Relaxed structures from a DFT study of Ge on Si's site near the interface of SiO2 on Si3N4

They can include metastable forms and reference structures, such as a clean host or a free molecule. Learned potentials proposed many of the starting structures, and made any amorphous part.

A periodic cell (GeH11N81O75Si96, charge -2), relaxed in r2SCAN:
264
Lattice="11.3 0 0 0 11.3 0 0.0291 0.0511 25.4063" pbc="T T T"
O 6.36 10.212 0.158
N 1.87 6.564 0.278
Si 6.906 8.68 0.255
Si 3.208 9.794 0.289
O 9.013 5.918 0.367
N 10.734 7.905 0.413
O 10.473 10.63 0.353
Si 9.518 2.18 0.722
O 5.052 6.074 0.814
N 4.234 8.472 0.796
Si 1.093 2.118 0.859
N 1.676 9.327 0.855
O 10.889 2.861 1.123
Si 3.438 3.843 1.065
Si 6.076 4.856 1.05
N 3.784 11.193 1.071
N 8.202 3.058 1.282
Si 5.503 10.946 1.281
Si 10.043 6.643 1.381
O 2.594 2.492 1.457
N 6.21 1.09 1.622
N 5.044 3.575 1.665
Si 1.574 6.139 1.84
N 9.176 0.809 1.9
N 11.235 5.534 1.945
N 6.668 8.046 1.854
Si 10.645 11.178 1.899
Si 7.71 1.586 2.134
N 0.685 0.95 2.193
N 2.723 4.934 2.214
N 7.104 5.314 2.402
Si 5.048 8.476 2.353
Si 1.313 9.213 2.542
Si 5.452 2.243 2.677
Si 8.003 3.906 2.761
N 5.201 10.109 2.814
Si 7.413 6.947 2.921
N 9.171 7.108 2.891
H 10.283 9.088 2.919
N 11.002 9.803 2.864
Si 3.741 11.068 2.85
N 1.496 7.559 3.027
N 7.009 2.599 3.436
Si 11.002 4.603 3.359
H 3.64 6.933 3.432
N 2.39 10.204 3.495
N 4.267 1.312 3.604
N 0.916 3.447 3.699
N 9.491 3.864 3.671
Si 2.431 4.255 3.736
N 4.425 7.522 3.666
Si 0.721 1.72 3.755
H 9.706 1.695 3.938
N 10.486 1.339 4.464
Si 9.686 6.7 4.512
N 2.46 5.681 4.649
N 11.188 5.981 4.606
Si 1.361 6.915 4.641
N 6.852 7.371 4.58
N 1.938 1.162 4.912
N 3.451 3.538 4.945
Si 3.505 1.878 5.07
N 8.477 5.534 5.136
Si 5.261 7.216 5.122
Si 1.892 10.736 5.06
H 7.398 2.486 5.165
Si 9.067 3.982 5.388
N 0.335 10.405 5.665
Si 10.303 0.322 5.753
N 9.29 7.767 5.841
N 8.068 2.701 5.928
Si 3.314 4.99 5.891
Si 7.81 6.827 5.909
N 4.872 5.676 6.002
N 1.871 7.686 6.167
N 3.068 10.148 6.223
H 10.956 4.867 6.265
N 8.937 10.686 6.257
H 5.556 10.688 6.392
N 5.075 8.281 6.536
N 10.246 4.208 6.575
N 4.17 1.543 6.669
Si 3.358 8.522 6.751
Si 9.308 9.081 6.864
Si 4.279 11.138 6.936
N 10.745 0.85 7.307
N 2.284 5.162 7.327
Si 5.797 5.275 7.403
N 7.015 6.553 7.392
Si 0.371 10.638 7.356
Si 7.481 2.491 7.51
N 6.073 3.545 7.634
Si 1.836 6.79 7.687
N 7.707 9.165 7.733
Si 7.997 10.896 7.723
Si 6.336 8.138 7.821
N 6.813 0.869 7.902
N 10.77 9.293 7.946
N 1.643 0.201 8.145
Si 4.684 2.55 8.056
Si 10.277 3.781 8.185
N 0.61 3.148 8.275
N 3.169 7.687 8.295
Si 0.546 1.487 8.395
N 8.937 2.719 8.485
Si 1.978 4.066 8.595
N 4.232 10.843 8.677
N 4.907 5.542 8.83
N 3.285 3.095 8.874
N 0.602 6.954 8.919
Si 5.678 0.372 9.211
N 8.887 11.171 9.177
Si 0.256 8.604 9.278
Si 4.298 7.018 9.409
N 5.622 8.148 9.447
Si 2.617 10.959 9.417
N 10.238 4.854 9.535
Si 9.416 1.471 9.568
H 5.288 4.988 9.588
N 5.113 1.859 9.695
N 1.715 9.54 9.863
N 11.099 1.269 9.966
H 9.353 4.897 10.018
N 1.719 4.831 10.14
Si 0.256 5.738 10.164
N 6.474 10.653 10.292
Si 3.583 2.293 10.397
N 2.433 0.986 10.666
Si 8.062 11.183 10.661
Si 5.875 9.138 10.82
N 10.914 8.684 10.877
N 8.451 1.583 10.975
N 3.871 6.493 11.017
H 8.801 7.052 11.027
Si 2.933 5.019 11.327
Si 0.667 0.861 11.359
Si 1.184 9.21 11.452
N 3.675 3.473 11.704
Si 9.983 7.54 11.75
N 11.17 6.245 11.815
O 7.046 8.739 11.92
N 4.475 9.173 11.902
N 8.71 10.755 12.227
Si 3.772 7.634 12.299
N 0.956 10.672 12.271
N 2.042 8.007 12.393
Si 9.09 1.169 12.484
N 10.793 1.591 12.597
O 2.236 5.406 12.763
O 5.617 4.729 12.934
Si 1.154 6.605 12.915
Si 7.444 9.933 12.995
N 6.094 11.059 13.03
Si 4.525 3.532 13.248
N 9.622 8.158 13.312
Si 4.617 10.239 13.304
H 10.19 8.978 13.506
O 3.273 11.126 13.522
O 5.408 2.236 13.593
O 8.045 1.635 13.671
N 4.668 7.046 13.742
Si 1.71 10.74 13.793
Si 6.021 5.956 13.91
O 7.471 6.744 13.885
Si 6.513 1.14 13.953
Si 0.122 1.876 14.136
O 1.195 3.076 14.208
O 0.835 6.869 14.5
Si 8.427 7.934 14.52
O 0.932 0.558 14.625
O 3.603 3.734 14.619
O 1.527 9.415 14.671
N 7.577 9.435 14.652
N 4.852 9.538 14.89
O 10.258 2.151 15.201
Si 4.525 7.909 15.235
O 6.212 5.157 15.322
Si 2.252 3.281 15.437
Si 1.532 8.006 15.449
O 6.395 0.526 15.469
Si 6.282 10.186 15.639
O 3.054 7.608 15.815
O 9.136 7.734 15.957
O 2.434 1.862 16.26
O 5.638 7.39 16.326
O 1.537 4.352 16.475
Si 6.333 5.956 16.723
Si 10.242 1.969 16.803
O 10.526 5.783 16.884
O 0.825 8.228 16.873
O 8.745 1.538 17.153
O 6.121 9.965 17.248
O 0.091 0.941 17.263
O 7.828 6.098 17.343
Si 9.314 6.784 17.259
Si 1.7 0.88 17.391
Si 0.229 4.639 17.449
O 10.578 3.347 17.534
O 1.989 10.558 17.48
O 5.454 5.111 17.74
Si 1.249 9.225 18.106
Si 7.959 1.793 18.538
O 4.643 2.797 18.477
O 7.251 3.251 18.557
Si 5.818 10.772 18.64
O 6.82 0.704 18.684
O 9.673 7.518 18.667
O 11.127 9.685 18.738
O 4.365 0.165 18.815
O 2.239 1.56 18.76
Si 5.78 3.915 18.774
O 0.631 5.001 18.949
Si 3.791 1.636 19.229
O 2.144 8.356 19.162
Si 9.999 8.855 19.565
O 9.035 1.519 19.696
O 8.577 9.596 19.748
O 6.051 9.828 19.935
O 5.764 4.643 20.196
O 3.817 6.504 20.318
Si 2.508 7.464 20.512
Si 0.759 4.957 20.573
O 3.848 2.046 20.78
O 1.877 3.827 20.85
O 1.267 6.475 20.895
Si 7.396 9.833 20.859
O 10.612 8.765 21.068
Si 8.967 1.006 21.238
Si 4.861 5.574 21.182
O 10.662 4.541 21.332
O 7.666 11.331 21.475
O 10.244 0.078 21.553
Si 3.11 3.189 21.688
O 2.855 8.522 21.683
O 8.944 2.417 22.029
O 4.1 4.426 22.043
O 5.865 6.517 21.989
O 7.321 8.691 21.991
Si 10.86 9.999 22.144
O 1.137 10.332 22.314
Si 10.07 3.515 22.498
O 11.316 2.585 22.89
Si 6.856 7.402 22.915
O 2.614 2.362 22.959
Si 2.193 9.265 22.959
O 8.146 6.472 23.267
O 10.122 9.552 23.497
O 9.363 4.294 23.73
O 1.214 8.267 23.764
Si 1.283 2.408 23.873
O 3.788 6.848 23.872
O 3.223 9.91 24.036
Ge 2.411 5.524 24.094
Si 8.351 5.357 24.447
N 6.191 7.837 24.412
H 9.452 1.739 24.752
O 1.162 1.152 24.913
O 1.271 3.512 25.025
O 3.626 4.394 24.976
O 6.921 4.795 25.002
Si 4.706 7.251 25.101
Si 9.982 9.315 25.098
Si 1.102 8.024 25.365
O 8.473 8.916 25.352

A periodic cell (GeH11N81O75Si96), relaxed in r2SCAN:
264
Lattice="11.3 0 0 0 11.3 0 0.0291 0.0511 25.4063" pbc="T T T"
O 6.31 10.16 0.129
Si 6.882 8.641 0.235
N 1.812 6.531 0.349
Si 3.22 9.752 0.296
O 10.517 10.603 0.312
O 9.016 5.901 0.354
N 10.721 7.883 0.419
Si 9.635 2.249 0.671
O 4.976 5.927 0.752
N 4.201 8.389 0.799
O 11.096 2.933 0.903
N 1.679 9.299 0.868
Si 1.155 1.986 1.034
Si 6.117 4.814 1.067
N 3.785 11.164 1.08
N 8.315 3.105 1.279
Si 3.484 3.808 1.273
Si 5.517 10.929 1.274
Si 10.02 6.625 1.397
N 6.273 1.056 1.61
O 2.558 2.522 1.632
N 5.091 3.524 1.717
N 9.264 0.869 1.821
N 6.633 7.974 1.818
Si 10.622 11.128 1.881
N 11.218 5.513 1.983
Si 1.539 6.14 1.951
Si 7.782 1.608 2.07
N 0.678 0.879 2.217
N 2.721 4.95 2.288
N 7.11 5.295 2.412
Si 5.039 8.431 2.363
Si 1.312 9.202 2.567
Si 5.524 2.173 2.719
Si 8.044 3.908 2.785
N 10.985 9.769 2.848
N 5.216 10.069 2.793
Si 7.402 6.934 2.94
N 9.159 7.111 2.889
H 10.275 9.049 2.943
Si 3.765 11.03 2.877
N 1.487 7.55 3.063
N 7.083 2.565 3.404
Si 10.992 4.617 3.436
H 3.621 6.912 3.462
N 2.393 10.189 3.504
N 4.312 1.276 3.624
N 0.892 3.427 3.721
N 9.501 3.852 3.72
N 4.413 7.496 3.676
Si 0.713 1.698 3.823
Si 2.402 4.241 3.815
H 9.723 1.855 4.078
N 10.47 1.287 4.446
Si 9.667 6.718 4.527
N 11.172 5.995 4.628
N 6.834 7.382 4.573
N 2.432 5.669 4.7
Si 1.353 6.918 4.709
N 1.963 1.143 4.9
N 3.446 3.525 4.971
Si 3.53 1.863 5.099
N 8.447 5.55 5.107
Si 5.25 7.211 5.148
Si 1.899 10.716 5.09
H 7.418 2.46 5.198
Si 9.04 4.014 5.442
N 0.333 10.404 5.663
Si 10.287 0.306 5.773
N 9.275 7.774 5.843
Si 3.314 4.986 5.939
Si 7.793 6.84 5.916
N 8.073 2.703 5.952
N 4.873 5.665 6.01
N 1.861 7.693 6.2
N 3.079 10.139 6.23
N 8.924 10.677 6.268
H 10.875 4.977 6.355
H 5.56 10.676 6.402
N 5.072 8.274 6.549
N 10.19 4.286 6.638
N 4.181 1.532 6.678
Si 3.361 8.518 6.789
Si 9.301 9.078 6.89
Si 4.29 11.128 6.959
N 10.744 0.848 7.306
N 2.283 5.161 7.354
Si 5.798 5.267 7.424
N 7.011 6.549 7.393
Si 0.367 10.634 7.37
Si 7.477 2.483 7.543
N 6.071 3.538 7.641
Si 1.832 6.786 7.73
N 7.704 9.156 7.745
Si 7.99 10.892 7.746
N 6.806 0.864 7.913
Si 6.336 8.131 7.85
N 10.768 9.283 7.946
N 1.64 0.201 8.144
Si 4.682 2.546 8.083
Si 10.262 3.788 8.234
N 0.596 3.151 8.266
N 3.17 7.682 8.317
Si 0.539 1.487 8.407
N 8.935 2.709 8.501
Si 1.966 4.058 8.621
N 4.227 10.837 8.689
N 4.907 5.537 8.843
N 3.274 3.084 8.88
N 0.587 6.945 8.934
Si 5.672 0.366 9.233
N 8.887 11.165 9.188
Si 0.245 8.6 9.297
Si 4.301 7.01 9.438
Si 2.605 10.958 9.432
N 5.621 8.142 9.462
Si 9.411 1.464 9.592
N 10.226 4.851 9.58
H 5.278 4.976 9.602
N 5.107 1.855 9.707
N 1.702 9.539 9.868
N 11.096 1.268 9.972
H 9.373 4.829 10.119
N 1.715 4.826 10.157
Si 0.25 5.733 10.198
N 6.475 10.643 10.296
Si 3.576 2.291 10.416
N 2.424 0.985 10.67
Si 8.061 11.175 10.678
Si 5.869 9.135 10.841
N 10.904 8.681 10.887
N 8.442 1.577 10.987
N 3.866 6.491 11.032
H 8.795 7.044 11.039
Si 2.93 5.016 11.349
Si 0.656 0.86 11.375
Si 1.175 9.208 11.465
N 3.676 3.472 11.712
N 11.167 6.245 11.834
Si 9.973 7.536 11.765
O 7.043 8.736 11.93
N 4.467 9.178 11.908
N 8.71 10.75 12.235
Si 3.765 7.638 12.315
N 0.949 10.673 12.278
N 2.035 8.007 12.401
Si 9.086 1.166 12.498
N 10.787 1.596 12.601
O 2.232 5.406 12.778
O 5.615 4.739 12.934
Si 1.15 6.605 12.933
Si 7.439 9.935 13.003
N 6.091 11.064 13.034
Si 4.535 3.536 13.256
N 9.62 8.158 13.322
Si 4.61 10.249 13.313
H 10.189 8.976 13.519
O 3.262 11.133 13.527
O 5.417 2.243 13.598
O 8.051 1.629 13.688
N 4.658 7.053 13.752
Si 1.7 10.745 13.805
Si 6.012 5.962 13.918
O 7.464 6.747 13.903
Si 6.514 1.143 13.964
Si 0.122 1.891 14.138
O 1.214 3.073 14.181
O 0.834 6.869 14.514
Si 8.421 7.94 14.525
O 0.909 0.559 14.633
O 3.612 3.744 14.623
O 1.519 9.419 14.68
N 7.573 9.439 14.652
N 4.846 9.548 14.897
O 10.275 2.209 15.211
Si 4.517 7.919 15.244
O 6.188 5.16 15.332
Si 2.257 3.284 15.42
O 6.392 0.527 15.478
Si 1.528 8.01 15.457
Si 6.286 10.186 15.634
O 3.049 7.62 15.834
O 9.13 7.766 15.966
O 2.43 1.863 16.243
O 5.636 7.405 16.331
O 1.532 4.353 16.46
Si 6.331 5.974 16.72
Si 10.248 1.996 16.807
O 10.503 5.774 16.822
O 0.81 8.224 16.879
O 8.746 1.563 17.146
Si 9.311 6.782 17.234
O 6.158 9.949 17.243
O 0.082 0.948 17.262
O 7.829 6.099 17.332
Si 1.69 0.883 17.367
Si 0.219 4.66 17.411
O 1.972 10.56 17.476
O 10.599 3.353 17.579
O 5.473 5.149 17.772
Si 1.215 9.239 18.093
O 4.674 2.788 18.343
Si 7.967 1.789 18.535
O 7.267 3.252 18.592
Si 5.832 10.763 18.613
O 6.832 0.698 18.696
O 2.257 1.562 18.731
Si 5.786 3.904 18.739
O 9.682 7.495 18.658
O 11.094 9.702 18.726
O 4.376 0.156 18.751
O 0.6 5.121 18.902
Si 3.827 1.641 19.117
O 2.082 8.374 19.188
Si 9.984 8.839 19.537
O 9.049 1.487 19.689
O 8.562 9.568 19.755
O 6.03 9.826 19.927
O 5.691 4.574 20.2
O 3.827 6.546 20.234
Si 0.737 4.96 20.504
Si 2.496 7.46 20.485
O 3.942 2.117 20.657
O 1.845 3.796 20.705
Si 7.371 9.825 20.842
O 1.313 6.425 20.96
O 10.611 8.743 21.045
Si 4.821 5.589 21.111
Si 8.951 0.983 21.224
O 10.657 4.512 21.288
Si 3.123 3.22 21.509
O 7.655 11.311 21.479
O 10.228 0.062 21.587
O 2.872 8.472 21.705
O 8.912 2.404 22.01
O 3.955 4.532 22.01
O 5.813 6.501 21.98
O 7.285 8.686 21.991
Si 10.836 9.965 22.123
Si 10.029 3.51 22.447
O 1.113 10.282 22.358
O 2.63 2.389 22.78
O 11.237 2.562 22.947
Si 6.83 7.384 22.868
Si 2.187 9.224 22.951
O 8.114 6.469 23.267
O 10.125 9.472 23.485
Si 1.355 2.818 23.646
O 9.342 4.296 23.696
O 1.313 4.496 23.709
O 1.272 8.161 23.777
O 3.737 6.642 23.914
O 3.219 9.848 24.049
Si 8.345 5.347 24.429
N 6.142 7.796 24.385
Ge 2.521 5.496 24.487
H 9.521 1.803 24.713
O 1.468 1.772 24.882
O 6.924 4.769 25.009
O 3.414 4.127 25.102
Si 4.719 7.197 25.112
Si 9.966 9.286 25.077
Si 1.074 8.027 25.374
O 8.453 8.908 25.36

A periodic cell (GeH11N81O75Si96, charge +1, net moment 1 μB), relaxed in r2SCAN:
264
Lattice="11.3 0 0 0 11.3 0 0.0291 0.0511 25.4063" pbc="T T T"
O 6.318 10.147 0.134
Si 6.891 8.63 0.237
N 1.826 6.527 0.342
Si 3.222 9.744 0.294
O 10.524 10.593 0.305
O 9.013 5.889 0.37
N 10.728 7.876 0.425
Si 9.649 2.231 0.652
O 4.976 5.929 0.764
N 4.208 8.383 0.806
O 11.095 2.934 0.912
N 1.682 9.292 0.87
Si 1.156 1.985 1.034
Si 6.108 4.806 1.057
N 3.785 11.153 1.086
N 8.315 3.076 1.239
Si 3.486 3.801 1.268
Si 5.514 10.912 1.27
Si 10.034 6.614 1.389
N 6.265 1.043 1.598
O 2.555 2.521 1.641
N 5.092 3.516 1.718
N 9.274 0.858 1.834
N 6.647 7.968 1.834
Si 1.56 6.142 1.943
Si 10.634 11.111 1.865
Si 7.777 1.584 2.038
N 11.235 5.517 1.981
N 0.67 0.882 2.225
N 2.734 4.947 2.288
N 7.117 5.273 2.406
Si 5.045 8.421 2.365
Si 1.321 9.198 2.565
Si 5.526 2.161 2.711
Si 8.047 3.878 2.731
N 5.22 10.058 2.799
Si 7.416 6.907 2.922
N 9.168 7.072 2.917
H 10.283 9.041 2.922
N 10.99 9.764 2.852
Si 3.77 11.022 2.879
N 1.507 7.547 3.06
N 7.098 2.547 3.381
Si 11.003 4.629 3.424
H 3.689 6.851 3.462
N 2.395 10.187 3.507
N 4.316 1.268 3.627
N 0.892 3.438 3.731
N 9.488 3.888 3.688
N 4.452 7.474 3.688
H 9.697 1.532 3.85
Si 0.711 1.707 3.824
Si 2.412 4.241 3.813
N 10.463 1.333 4.472
N 11.2 5.997 4.639
Si 9.71 6.742 4.55
N 6.884 7.238 4.599
N 2.459 5.671 4.697
Si 1.386 6.924 4.702
N 1.956 1.148 4.904
N 3.447 3.52 4.973
Si 3.531 1.858 5.098
Si 1.901 10.716 5.09
H 7.396 2.405 5.187
Si 5.269 7.161 5.165
N 8.56 5.52 5.279
Si 9.057 3.892 5.385
N 0.337 10.399 5.668
Si 10.293 0.303 5.77
N 8.047 2.659 5.942
Si 3.317 4.976 5.944
N 9.289 7.787 5.862
N 4.881 5.646 6.034
Si 7.832 6.84 5.991
N 1.879 7.702 6.189
N 3.089 10.145 6.228
H 10.938 4.886 6.266
N 8.925 10.684 6.269
H 5.563 10.67 6.424
N 5.099 8.263 6.534
N 10.221 4.235 6.587
N 4.183 1.534 6.677
Si 3.379 8.524 6.775
Si 9.315 9.1 6.911
Si 4.291 11.133 6.97
N 10.752 0.863 7.291
N 2.276 5.171 7.348
N 7.015 6.548 7.436
Si 0.378 10.647 7.371
Si 7.457 2.476 7.547
Si 5.796 5.261 7.456
N 6.065 3.537 7.648
Si 1.84 6.804 7.723
N 7.713 9.16 7.752
Si 7.988 10.902 7.754
N 6.798 0.867 7.919
Si 6.341 8.14 7.872
N 10.773 9.302 7.953
N 1.641 0.223 8.147
Si 4.666 2.547 8.086
N 0.563 3.185 8.235
Si 10.234 3.812 8.246
N 3.188 7.689 8.303
Si 0.532 1.503 8.399
N 8.922 2.728 8.49
Si 1.959 4.08 8.62
N 4.221 10.844 8.696
N 3.247 3.08 8.871
N 4.898 5.536 8.864
N 0.598 6.965 8.925
Si 5.663 0.374 9.245
N 8.892 11.186 9.188
Si 0.251 8.618 9.303
Si 4.298 7.019 9.449
Si 2.601 10.973 9.442
N 10.199 4.909 9.545
N 5.62 8.15 9.47
Si 9.405 1.487 9.598
H 5.263 4.98 9.631
N 5.092 1.866 9.706
N 1.702 9.551 9.866
N 11.098 1.314 9.964
H 9.344 4.907 10.083
N 1.693 4.828 10.153
Si 0.244 5.762 10.191
N 6.478 10.65 10.291
Si 3.563 2.303 10.424
N 2.414 0.998 10.672
Si 8.06 11.189 10.683
N 10.901 8.696 10.884
Si 5.867 9.147 10.855
N 8.437 1.595 10.986
N 3.844 6.503 11.032
H 8.787 7.067 11.027
Si 0.648 0.879 11.383
Si 2.914 5.026 11.353
Si 1.171 9.223 11.47
N 3.664 3.486 11.708
N 11.155 6.261 11.822
Si 9.961 7.556 11.763
O 7.046 8.751 11.931
N 4.46 9.188 11.908
N 8.707 10.769 12.236
Si 3.757 7.65 12.322
N 0.941 10.689 12.274
N 2.025 8.018 12.398
Si 9.079 1.185 12.504
N 10.782 1.616 12.597
O 2.21 5.414 12.774
O 5.603 4.752 12.928
Si 1.136 6.619 12.934
Si 7.437 9.948 13.011
N 6.087 11.075 13.03
Si 4.528 3.549 13.261
N 9.609 8.171 13.319
Si 4.605 10.26 13.319
H 10.192 8.976 13.532
O 3.254 11.141 13.521
O 5.406 2.25 13.586
O 8.04 1.647 13.685
N 4.648 7.063 13.75
Si 1.692 10.757 13.806
Si 6.004 5.971 13.919
O 7.454 6.76 13.897
Si 6.503 1.154 13.966
Si 0.115 1.906 14.142
O 1.208 3.085 14.182
O 0.817 6.883 14.511
Si 8.413 7.947 14.528
O 0.899 0.571 14.627
O 3.604 3.755 14.62
O 1.506 9.427 14.672
N 7.569 9.45 14.656
N 4.842 9.556 14.897
O 10.263 2.215 15.209
Si 4.508 7.928 15.247
O 6.179 5.167 15.328
Si 2.251 3.292 15.425
O 6.383 0.536 15.476
Si 1.516 8.021 15.458
Si 6.281 10.195 15.64
O 3.038 7.63 15.827
O 9.131 7.769 15.961
O 2.424 1.867 16.239
O 5.628 7.41 16.328
O 1.528 4.361 16.463
Si 6.325 5.978 16.72
Si 10.241 2 16.808
O 10.5 5.779 16.823
O 0.8 8.235 16.879
O 8.741 1.564 17.15
Si 9.308 6.787 17.233
O 6.152 9.955 17.246
O 0.079 0.953 17.255
O 7.825 6.108 17.325
Si 1.686 0.89 17.367
Si 0.213 4.665 17.415
O 1.969 10.566 17.475
O 10.595 3.356 17.579
O 5.47 5.152 17.773
Si 1.211 9.248 18.095
O 4.672 2.789 18.34
Si 7.962 1.792 18.538
O 7.264 3.255 18.595
Si 5.826 10.766 18.62
O 6.827 0.7 18.703
O 2.253 1.569 18.73
Si 5.782 3.905 18.738
O 9.678 7.502 18.655
O 11.09 9.711 18.729
O 4.37 0.157 18.756
O 0.593 5.123 18.906
Si 3.823 1.644 19.116
O 2.077 8.376 19.186
Si 9.981 8.844 19.535
O 9.045 1.49 19.694
O 8.559 9.57 19.763
O 6.025 9.825 19.931
O 5.681 4.571 20.202
O 3.828 6.553 20.239
Si 0.733 4.963 20.507
Si 2.493 7.463 20.482
O 3.938 2.122 20.657
O 1.834 3.796 20.715
Si 7.367 9.827 20.845
O 1.313 6.426 20.965
O 10.614 8.745 21.043
Si 4.818 5.589 21.111
Si 8.943 0.984 21.227
O 10.653 4.517 21.299
Si 3.12 3.222 21.508
O 7.649 11.31 21.487
O 10.221 0.065 21.598
O 2.867 8.477 21.703
O 8.906 2.404 22.018
O 3.946 4.538 22.015
O 5.816 6.49 21.988
O 7.281 8.687 21.997
Si 10.831 9.966 22.119
Si 10.026 3.508 22.447
O 1.105 10.287 22.374
O 2.633 2.389 22.785
Si 6.834 7.38 22.864
Si 2.184 9.226 22.946
O 11.232 2.557 22.953
O 8.122 6.47 23.276
O 10.116 9.46 23.481
Si 1.353 2.811 23.64
O 9.346 4.285 23.712
O 1.308 4.489 23.724
O 1.271 8.159 23.776
O 3.744 6.639 23.913
O 3.22 9.839 24.052
Si 8.349 5.342 24.429
N 6.153 7.783 24.393
Ge 2.529 5.488 24.473
H 9.554 1.752 24.706
O 1.464 1.768 24.885
O 6.923 4.768 25.011
O 3.425 4.124 25.101
Si 4.723 7.192 25.11
Si 9.97 9.274 25.068
Si 1.081 8.02 25.369
O 8.464 8.899 25.39
